Simulation summary

We ran DFT-PBEsol on CdSnSb₂ (R3m) and found that its density of states within about 0.4 eV of the Fermi energy is 0.239 states/eV per atom.
When the ZrTiSi₂(010) surface (Pmn2₁) (13.5 Å thin film) is calculated with DFT-PBEsol, the work function φ is 2.2 eV.
When a neutral Te-on-Se antisite in a sheet of GeSb2SeTe3 (28-atom cell) is calculated with DFT-PBEsol (remark: doubtful), the E_vac − E_CBM is 4.1 eV.
We ran r2SCAN+D3(BJ) on As substituting for Se in Sb4SeTe5 (P2/m) (1 in 4) and found that its lattice parameter a is 7.334 Å, its lattice constant b is 4.211 Å, its lattice constant c is 10.48 Å, its average bond length at the dopant site (6 nearest neighbors) is 2.946 Å and its atomic volume change ΔΩ/Ω_0 is -1.588 %.
We ran PET-OMAD-S (machine-learned potential) on the K₂Na₃Cl₅(100) surface (I4/mmm) (6.3 Å thin film) and found that its γ_surf is 0.3 J m-2.
When the (001) surface of InTe (Fm-3m) (12.6 Å film) is calculated with PET-OMat-S (machine-learned potential), the γ_surf is 0.1 J m-2.
When the AlBN₂(010) surface (Cm) (4.0 Å thin film) is calculated with DFT-PBEsol, the E_vac − E_CBM is 3.8 eV.
We ran PBE+D3(BJ) on ReSTe (P6₃mc) and found that its density of states within about 0.2 eV of the Fermi energy is 0.775 states/eV per atom.
We ran DFT-PBEsol on sodium chromium disulfide (P3̄m1) and found that its magnetization M is 0.8 Bohr magnetons per atom.
When Sb at the Si position (next to 3 Ge and 1 Si) in Si₅Ge₃ (P4̄3m) (with 5% antimony) is calculated with DFT-PBEsol, the lattice parameter a is 5.539 Å, the average bond length at the dopant site (4 nearest neighbors) is 2.615 Å and the atomic volume change ΔΩ/Ω_0 is 1.546 %.
When a (0001) thin film of Ti₃In (ca. 7 Å thick, outermost indium exchanged for gallium) is calculated with DFT-PBE, the magnetization M is 0.5 Bohr magnetons per atom.
We ran DFT-PBE on VWSi₄ (Cmmm) and found that its density of states within about 0.2 eV of the Fermi energy is 0.322 states/eV per atom.
When the Ga₃PAs₂(100) surface (I4̄m2) (7.9 Å thin film) is calculated with HSE06@PBE, the E_vac − E_CBM is 3.8 eV.
When the K₂PdO₂(010) surface (Immm) (7.9 Å thin film) is calculated with MACE-MPA-0 (machine-learned potential), the γ_surf is 0.4 J m-2.
When CoNi₂Si₆ (P3̄m1) is calculated with DFT-PBE, the density of states within about 0.4 eV of the Fermi energy is 0.212 states/eV per atom.
We ran DFT-PBEsol on Ta4CoNi (I422) (remark: doubtful: it includes the strain energy of another functional's geometry) and found that its enthalpy of mixing ΔH_mix from the I4/mcm end members Ta₂Co and Ta₂Ni is -6.361 meV per atom.